crystal, symmetry, functional, remark, net magnetic moment [μB/atom]
AuCa3Ge3, Pmmn, r²SCAN, -, 0.00
Ca5CuPb3, P63/mcm, GGA-PBEsol, -, 0.00
HfO4Sr2, P42/ncm, r²SCAN, -, 0.00
calcite-type BGaO3, R-3c, HSE, -, 0.00
LiLa2Ni4Ge3, P4mm, r²SCAN, the magnetic order is undecided, 0.08
As2FeV, P21/m, r²SCAN, -, 0.00
Dy4Hg5Zn2, P2/m, r²SCAN+rVV10, 4f moments left out, 0.00
NaNbO3, R3c, r²SCAN, -, 0.00
AgSe2Sn, I41/amd, r²SCAN+rVV10, -, 0.00
GaO4ScZn, R3m, r²SCAN+rVV10, -, 0.00
Cu2MnTe3, Fdd2, r²SCAN, -, 0.62
MgPdTe, F-43m, r²SCAN+rVV10, -, 0.00
Gd2HgS4, Fd-3m, r²SCAN, the magnetic order is undecided, 0.00
Cu3Sn, P63/mmc, r²SCAN, -, 0.00
YNi2Ga2, I4/mmm, r²SCAN+rVV10, the magnetic order is undecided, 0.00
O14Sb5Y, Pnma, r²SCAN, -, 0.00